We ran harmonic transition-state theory on rev-vdW-DF2 on the reaction CH3OH* → CH3* + OH* on Mo(110) precovered with 7.1 F per nm² (1.12 nm² cell) (remark: this method missed its lab check on clean surfaces' barriers; the layer rearranges into a higher form than its reference, and a lower one may exist; the barrier may be too high, as the path starts above the reactants' lowest state) and found that its log10 of the backward rate constant in s⁻¹ (300 °C, per site at unit coverages) is -8.2. When a free-standing 0.83 nm diameter [100] nanowire of IrAl in Pm-3m (12 atoms per unit cell, composition Al6Ir6, T = 300 K, transport along the wire axis) is calculated with r2SCAN (remark: not checked against measurements), the ballistic conductance is 6.83 G₀, the ballistic conductance per cross-sectional area is 0.984 ×10¹⁵ S/m², the ratio to the bulk's ballistic conductance per area is 3.05 and the ratio to the bulk's conductivity (at the same constant relaxation time) is 2.62.